DFT results

short-circuited TiN(111)/Hf₀.₅Zr₀.₅O₂(001)/TiN(111) capacitor with a polar Pca2_1 film and Ti-terminated electrodes, 8 cation planes thick, ordered alloy, rock-salt TiN strained to fit the film, abrupt single-domain model, polarization counted from cubic fluorite, with 1/2 O removed and 1/2 F added for each outermost cation at its top interface, at the bottom electrode by LDA on r2SCAN+rVV10 geometries (remark: the same calculation in r2SCAN+rVV10 missed its lab check; includes any change in the interface's bonding) => electron barrier change ΔΦn upon polarization switching (away from the electrode minus toward it) 0.41 eV